{"compound": "Cd3SbClI2", "space_group": "Pm", "method": "GGA-PBEsol", "calculated maximum bandgap in the neighbourhood of the Fermi energy [eV]": 0.585, "calculated energy gap between occupied and unoccupied states [eV]": 0.585}